Computed values

r2SCAN-D4//ωB97X-D3(BJ) gives the gas-phase formation of MoBr$_{3}$Cl and SiBrCl$_{3}$ from MoBr$_{4}$ and SiCl$_{4}$ via ligand exchange (remark: not checked against measurements) a reaction enthalpy at 298 K of 14.1 kJ/mol.
r2SCAN-D4//ωB97X-D3(BJ) gives the gas-phase protolysis Cu(hfac)(vtms) + H2O2 → Cu(vtms)(OOH) + Hhfac (Hhfac: hexafluoroacetylacetone (enol), hfac: hexafluoroacetylacetonate, vtms: vinyltrimethylsilane, SiC5H12) (remark: the same calculation in ωB97M-V missed its lab check on transition metals' reaction enthalpies) a reaction enthalpy at 298 K of 120.7 kJ/mol.
ωB97M-V//ωB97X-D3(BJ) predicts that In(CH$_{3}$)$_{3}$ + CF$_{3}$ → In(CH$_{2}$)(CH$_{3}$)$_{2}$ + CHF$_{3}$ (abstraction, gas phase) has a reaction enthalpy at 298 K of -26.3 kJ/mol, a Gibbs energy of reaction at 100 °C and 1 bar of -26.9 kJ/mol, a Gibbs energy of reaction at 200 °C and 1 bar of -27.5 kJ/mol, a Gibbs energy of reaction at 300 °C and 1 bar of -28.2 kJ/mol and a Gibbs energy of reaction at 400 °C and 1 bar of -29.0 kJ/mol.
ωB97M-V//ωB97X-D3(BJ) predicts that the gas-phase reaction Hf(CH3O)(MeCp)2(CH3) + cyclo[OSiH2OSiH2OSiH2] → Hf(OSiH2OSiH2OSiH2OCH3)(MeCp)2(CH3) (second reactant: a molecular model of a siloxane ring of three Si; surface modeled: silica) (remark: not checked against measurements) has a reaction enthalpy at 298 K of -60.9 kJ/mol, a Gibbs energy of reaction at 100 °C and 1 bar of 3.1 kJ/mol, a Gibbs energy of reaction at 200 °C and 1 bar of 21.7 kJ/mol, a Gibbs energy of reaction at 300 °C and 1 bar of 40.3 kJ/mol and a Gibbs energy of reaction at 400 °C and 1 bar of 59.0 kJ/mol.
r2SCAN-D4//ωB97X-D3(BJ) predicts that the gas-phase formation of TaBr$_{4}$Cl and BBrCl$_{2}$ from TaBr$_{5}$ and BCl$_{3}$ via ligand exchange (remark: not checked against measurements) has a reaction enthalpy at 298 K of 7.4 kJ/mol.
ωB97M-V//ωB97X-D3(BJ) predicts that the gas-phase oxygen transfer Mo(EtCp)2 + N2O → MoO(EtCp)2 + N2 (remark: this method missed its lab check on transition metals' reaction enthalpies) has a reaction enthalpy at 298 K of -360.6 kJ/mol, a Gibbs energy of reaction at 100 °C and 1 bar of -356.0 kJ/mol, a Gibbs energy of reaction at 200 °C and 1 bar of -354.8 kJ/mol, a Gibbs energy of reaction at 300 °C and 1 bar of -353.6 kJ/mol and a Gibbs energy of reaction at 400 °C and 1 bar of -352.4 kJ/mol.
r2SCAN-D4//ωB97X-D3(BJ) gives the gas-phase oxidative addition Rh(MeCp) + SiH4 → RhH(MeCp)(SiH3) (remark: the same calculation in ωB97M-V missed its lab check on transition metals' reaction enthalpies; a species has a lower isomer) a reaction enthalpy at 298 K of -205.2 kJ/mol.
ωB97M-V//ωB97X-D3(BJ) predicts that the homogeneous gas-phase protolytic reaction between HfF$_{4}$ and CH$_{3}$SH producing Hf(CH$_{3}$S)F$_{3}$ and HF (remark: this method missed its lab check on transition metals' reaction enthalpies) has a reaction enthalpy at 298 K of 96.7 kJ/mol, a Gibbs energy of reaction at 100 °C and 1 bar of 98.7 kJ/mol, a Gibbs energy of reaction at 200 °C and 1 bar of 99.6 kJ/mol, a Gibbs energy of reaction at 300 °C and 1 bar of 100.4 kJ/mol and a Gibbs energy of reaction at 400 °C and 1 bar of 101.2 kJ/mol.
PW6B95-D3(BJ)//ωB97X-D3(BJ) predicts that the protolysis reaction RhH(CO)$_{4}$(g) + CH$_{3}$C(O)OH(g) → Rh(CH$_{3}$C(O)O)(CO)$_{4}$(g) + H$_{2}$(g) (remark: the same calculation in ωB97M-V missed its lab check on transition metals' reaction enthalpies) has a reaction enthalpy at 298 K of 50.2 kJ/mol.
r2SCAN-D4//ωB97X-D3(BJ) predicts that the gas-phase formation of ZrH$_{4}$ and SiH$_{3}$Cl from ZrH$_{3}$Cl and SiH$_{4}$ via ligand exchange (remark: not checked against measurements) has a reaction enthalpy at 298 K of 143.5 kJ/mol.
PW6B95-D3(BJ)//ωB97X-D3(BJ) gives the gas-phase abstraction Ir(MeCp)(chd) + O → Ir(cyclo[CH2CHCHCHCHCH])(MeCp) + OH (chd: 1,3-cyclohexadiene) (remark: the same calculation in ωB97M-V missed its lab check on transition metals' reaction enthalpies) a reaction enthalpy at 298 K of -60.1 kJ/mol.
r2SCAN-D4//ωB97X-D3(BJ) predicts that the gas-phase protonolysis WOCl$_{4}$ + CH$_{3}$C(O)OH → WO(CH$_{3}$C(O)O)Cl$_{3}$ + HCl (remark: the same calculation in ωB97M-V missed its lab check on transition metals' reaction enthalpies) has a reaction enthalpy at 298 K of -18.3 kJ/mol.
ωB97M-V//ωB97X-D3(BJ) gives the gas-phase ligand exchange MoHCl3 + AlH3 → MoH2Cl2 + AlH2Cl (remark: not checked against measurements) a reaction enthalpy at 298 K of -26.6 kJ/mol, a Gibbs energy of reaction at 100 °C and 1 bar of -34.4 kJ/mol, a Gibbs energy of reaction at 200 °C and 1 bar of -36.9 kJ/mol, a Gibbs energy of reaction at 300 °C and 1 bar of -39.5 kJ/mol and a Gibbs energy of reaction at 400 °C and 1 bar of -42.2 kJ/mol.
r2SCAN-D4//ωB97X-D3(BJ) predicts that the gas-phase abstraction Ir(cod)Cp + H → Ir(cyclo[CH2CH2CHCHCH2CHCHCH])Cp + H2 (cod: 1,5-cyclooctadiene) (remark: the same calculation in ωB97M-V missed its lab check on transition metals' reaction enthalpies) has a reaction enthalpy at 298 K of -68.3 kJ/mol.
PW6B95-D3(BJ)//ωB97X-D3(BJ) predicts that the gas-phase protolysis Hf(N(CH3)2)3Cp + CH3OH → Hf(N(CH3)2)3(CH3O) + CpH (remark: the same calculation in ωB97M-V missed its lab check on transition metals' reaction enthalpies) has a reaction enthalpy at 298 K of 19.2 kJ/mol.
PW6B95-D3(BJ)//ωB97X-D3(BJ) predicts that the homogeneous gas-phase protolytic reaction between W(CH$_{3}$O)$_{2}$F$_{4}$ and CH$_{3}$OH producing W(CH$_{3}$O)$_{3}$F$_{3}$ and HF (remark: the same calculation in ωB97M-V missed its lab check on transition metals' reaction enthalpies) has a reaction enthalpy at 298 K of 3.6 kJ/mol.
r2SCAN-D4//ωB97X-D3(BJ) predicts that the gas-phase reaction of Si(CH$_{3}$)$_{3}$(N(CH$_{3}$)$_{2}$) with CH$_{3}$SH giving Si(CH$_{3}$)$_{3}$(SCH$_{3}$) and HN(CH$_{3}$)$_{2}$ has a reaction enthalpy at 298 K of -9.3 kJ/mol.
ωB97M-V//ωB97X-D3(BJ) predicts that the gas-phase oxidative addition Ir(EtCp)(CO) + HCl → IrH(EtCp)Cl(CO) (remark: this method missed its lab check on transition metals' reaction enthalpies; strong spin-orbit coupling is left out) has a reaction enthalpy at 298 K of -247.5 kJ/mol, a Gibbs energy of reaction at 100 °C and 1 bar of -184.1 kJ/mol, a Gibbs energy of reaction at 200 °C and 1 bar of -167.0 kJ/mol, a Gibbs energy of reaction at 300 °C and 1 bar of -150.0 kJ/mol and a Gibbs energy of reaction at 400 °C and 1 bar of -133.0 kJ/mol.
PBE0-D3(BJ)//ωB97X-D3(BJ) gives the homogeneous gas-phase protolytic reaction between SiH$_{2}$FN(CH$_{3}$)$_{2}$ and HF producing SiHF$_{2}$N(CH$_{3}$)$_{2}$ and H$_{2}$ a reaction enthalpy at 298 K of -137.1 kJ/mol.
ωB97M-V//ωB97X-D3(BJ) predicts that the protonolysis reaction AlCl₃(g) + CH₃SH(g) → Al(CH₃S)Cl₂(g) + HCl(g) has a reaction enthalpy at 298 K of 46.8 kJ/mol, a Gibbs energy of reaction at 100 °C and 1 bar of 49.4 kJ/mol, a Gibbs energy of reaction at 200 °C and 1 bar of 50.6 kJ/mol, a Gibbs energy of reaction at 300 °C and 1 bar of 51.9 kJ/mol and a Gibbs energy of reaction at 400 °C and 1 bar of 53.2 kJ/mol.
PW6B95-D3(BJ)//ωB97X-D3(BJ) gives the gas-phase oxidative addition MoHCp(CO)2 + H2O → MoH2Cp(OH)(CO)2 (remark: the same calculation in ωB97M-V missed its lab check on transition metals' reaction enthalpies) a reaction enthalpy at 298 K of -28.6 kJ/mol.
CCSD(T)//ωB97X-D3(BJ) predicts that the gas-phase formation of TiHCl$_{3}$ and Al(CH$_{3}$)$_{3}$ from Ti(CH$_{3}$)Cl$_{3}$ and AlH(CH$_{3}$)$_{2}$ via ligand exchange (remark: not checked against measurements) has a reaction enthalpy at 298 K of 18.1 kJ/mol.
r2SCAN-D4//ωB97X-D3(BJ) gives the gas-phase abstraction MoH2(EtCp)2 + CH3 → MoH2(cyclo[C(CH2CH2)CHCHCHCH])(EtCp) + CH4 (remark: the same calculation in ωB97M-V missed its lab check on transition metals' reaction enthalpies) a reaction enthalpy at 298 K of -16.0 kJ/mol.
CCSD(T)//ωB97X-D3(BJ) gives the abstraction reaction AlH(CH$_{3}$)$_{2}$ + Br → AlH(CH$_{2}$)(CH$_{3}$) + HBr in the gas phase a reaction enthalpy at 298 K of 42.4 kJ/mol.
PW6B95-D3(BJ)//ωB97X-D3(BJ) predicts that the protonolysis reaction IrCl₃(g) + N₂H₄(g) → Ir(NH₂NH)Cl₂(g) + HCl(g) (remark: the same calculation in ωB97M-V missed its lab check on transition metals' reaction enthalpies; strong spin-orbit coupling is left out) has a reaction enthalpy at 298 K of -74.2 kJ/mol.
CCSD(T)//ωB97X-D3(BJ) predicts that the gas-phase formation of BHBr$_{2}$ and SiHBrCl$_{2}$ from BBr$_{3}$ and SiH$_{2}$Cl$_{2}$ via ligand exchange (remark: not checked against measurements) has a reaction enthalpy at 298 K of -23.6 kJ/mol.
PW6B95-D3(BJ)//ωB97X-D3(BJ) predicts that the bimolecular gas-phase insertion step SiF$_{2}$ + Nb(CH$_{3}$)$_{3}$Cl$_{2}$ → Nb(SiClF$_{2}$)(CH$_{3}$)$_{3}$Cl (remark: the same calculation in ωB97M-V missed its lab check on transition metals' reaction enthalpies) has a reaction enthalpy at 298 K of -95.3 kJ/mol.
r2SCAN-D4//ωB97X-D3(BJ) gives ScBr$_{3}$ + SiCl$_{3}$ → ScBr$_{2}$ + SiBrCl$_{3}$ (abstraction, gas phase) (remark: the same calculation in ωB97M-V missed its lab check on transition metals' reaction enthalpies) a reaction enthalpy at 298 K of 79.8 kJ/mol.
r2SCAN-D4//ωB97X-D3(BJ) gives the gas-phase protolysis Al(NH2)2Cl + NH3 → Al(NH2)3 + HCl a reaction enthalpy at 298 K of 82.4 kJ/mol.
r2SCAN-D4//ωB97X-D3(BJ) predicts that VCl$_{4}$ + CH$_{3}$ → VCl$_{3}$ + CH$_{3}$Cl (abstraction, gas phase) (remark: the same calculation in ωB97M-V missed its lab check on transition metals' reaction enthalpies) has a reaction enthalpy at 298 K of -4.1 kJ/mol.
PBE0-D3(BJ)//ωB97X-D3(BJ) gives the gas-phase oxidative addition Rh(hfac)(CO) + N2H4 → Rh(hfac)(NH2)2(CO) (hfac: hexafluoroacetylacetonate) (remark: the same calculation in ωB97M-V missed its lab check on transition metals' reaction enthalpies) a reaction enthalpy at 298 K of -117.0 kJ/mol.
r2SCAN-D4//ωB97X-D3(BJ) gives the gas-phase reaction Mo(MeCp)(CO)(NO) + Si(OH)(CH3)(OSiH3)2 → MoH(OSi(CH3)(OSiH3)2)(MeCp)(CO)(NO) (second reactant: a molecular model of a silanol beside a methyl; surface modeled: a low-k organosilicate) (remark: not checked against measurements; the path may end in a higher isomer of the product) a reaction enthalpy at 298 K of -135.4 kJ/mol.